Calculated properties

crystal  symmetry  system  method  result
BaZn₂P₂O₈  #14  Zn_Ba center  r2SCAN with HSE06 band edges  number of unpaired electrons in the +1 charge state 1; number of unpaired electrons in the 0 charge state 0.00; number of unpaired electrons in the -2 charge state 0.00
Ge2SiS4  P21/c  N on S's site, site 4e at 0.19 0.62 0.71  r2SCAN+rVV10 with HSE06 band edges  number of unpaired electrons in the +1 charge state 0.00; number of unpaired electrons in the 0 charge state 1; number of unpaired electrons in the -1 charge state 0.00
La2Zr2O7  C2/m  La on Zr's site  r2SCAN with HSE06 band edges  number of unpaired electrons in the +2 charge state 1; number of unpaired electrons in the +1 charge state 0.00; number of unpaired electrons in the 0 charge state 1; number of unpaired electrons in the -1 charge state 0.00
B-Ta2O5  C2/c  Pd on Ta's site  r2SCAN with HSE06 band edges  number of unpaired electrons in the +2 charge state 3; number of unpaired electrons in the +1 charge state 2; number of unpaired electrons in the 0 charge state 1; number of unpaired electrons in the -1 charge state 0.00; number of unpaired electrons in the -2 charge state 1; number of unpaired electrons in the -3 charge state 2